Calculated properties

InSc3SeTe5, sheet | DFT (PBEsol) | E_f: -0.9 eV atom⁻¹
Tb6Co2Sn in Immm | DFT (PBE) | E_f: -0.3 eV atom⁻¹
SnGe6SeTe6 in Cm | r2SCAN meta-GGA (remark: doubtful: it includes the strain energy of another functional's geometry) | E_f: -0.1 eV atom⁻¹
CuSnO3 in R32 | vdW-DF-cx (remark: doubtful: it includes the strain energy of another functional's geometry) | E_f: -1.1 eV atom⁻¹
InLiO in C2/m | MACE-MPA-0 (machine-learned potential) | E_f: -1.2 eV atom⁻¹
WSeO6 in P4/mmm | r2SCAN meta-GGA (remark: doubtful: it includes the strain energy of another functional's geometry) | E_f: -1.1 eV atom⁻¹
PbGeSSe in Pmn2_1 | DFT-LDA | E_f: -0.4 eV atom⁻¹
LiBiWO6 in Imma | r²SCAN+rVV10 | E_f: -1.7 eV atom⁻¹
A-type Y2O3 in P-3m1 | MACE-MPA-0 (machine-learned potential) | E_f: -3.6 eV atom⁻¹ [experiment: Y2O3 (C): formation enthalpy -1905.3 kJ/mol (298 K)]
CoCu3 in C2/m | DFT (PBEsol) | E_f: 0.1 eV atom⁻¹
Mg4As2Se in P-6m2 | MACE-MPA-0 (machine-learned potential) | E_f: -0.6 eV atom⁻¹
Pd2Ge in P6_3/mmc | DFT-LDA (remark: doubtful: it includes the strain energy of another functional's geometry) | E_f: -0.4 eV atom⁻¹
PbSn3O8 in Cmmm | revPBE | E_f: -1.2 eV atom⁻¹
V2Mo2SSe7 in P3m1 | rev-vdW-DF2 | E_f: -0.7 eV atom⁻¹
Ga2TeSe in P3m1 | PBEsol+D3 | E_f: -0.4 eV atom⁻¹
BaSnO3 in Imma | r2SCAN meta-GGA (remark: doubtful: it includes the strain energy of another functional's geometry) | E_f: -2.5 eV atom⁻¹
AgCrMn3O8 in C2/m | DFT (PBE) (remark: doubtful: it includes the strain energy of another functional's geometry) | E_f: -1.6 eV atom⁻¹
Ga2PAs in Cm | PET-OMat-S (machine-learned potential) | E_f: -0.4 eV atom⁻¹
Li2PbPBi in P4mm | PET-OMAD-S (machine-learned potential) | E_f: -0.2 eV atom⁻¹
KAgBr3 in R3c | DFT (PBE) | E_f: -0.9 eV atom⁻¹
PtInSn in Pmmn | WC (remark: doubtful: it includes the strain energy of another functional's geometry) | E_f: -0.4 eV atom⁻¹
Pt6Ge2Si in P-6 | DFT (PBE) (remark: doubtful: it includes the strain energy of another functional's geometry) | E_f: -0.4 eV atom⁻¹
DyGd2Au2Ga9 in C2/m | PBE+U | E_f: -0.5 eV atom⁻¹
Y4PTe3 in Pm-3m | DFT (PBE) | E_f: -1.3 eV atom⁻¹
Ga4PAsSb2 in Pm | SevenNet-l3i5 (machine-learned potential) | E_f: -0.2 eV atom⁻¹
Co4HfTaGe4 in Cmmm | DFT (PBE) | E_f: -0.2 eV atom⁻¹
SrZn2PAs in P4mm | PET-OMAD-S (machine-learned potential) | E_f: -0.6 eV atom⁻¹
N2OCl in R-3m | DFT-LDA | E_f: 1.4 eV atom⁻¹
W2SSe3 in P-3m1 | PET-OMAD-S (machine-learned potential) (remark: doubtful: it includes the strain energy of another functional's geometry) | E_f: -0.7 eV atom⁻¹
NaLiClI in P4/mmm | PET-MAD-S 1.6 (machine-learned potential) | E_f: -1.8 eV atom⁻¹
Heusler MnRu2Ge | PET-OMat-S (machine-learned potential) | E_f: -0.3 eV atom⁻¹
TiFe3B4 in Cmcm | DFT (PBE) | E_f: -0.5 eV atom⁻¹